DFT results

Ca4Zr3O10 in Pbca
functional: the study of doping limits (r²SCAN, against HSE06's band edges)
lowest Fermi level attainable by p-type doping, referenced to the VBM: 2.05 eV

V2CaO6 in C2/m
functional: the study of doping limits (r²SCAN, against HSE06's band edges)
lowest Fermi level attainable by p-type doping, referenced to the VBM: 1.94 eV
depth of the n-type pinning level below the bottom of the conduction band: 0.71 eV